First-principles data

- Mg3Zn2S3Se2 in Cm: optB88-vdW+U (remark: doubtful: it includes the strain energy of another functional's geometry) energy of mixing ΔE_mix (reference states: Zn5S3Se2 and Mg5S3Se2, both in space group Cm) 19.32 meV/atom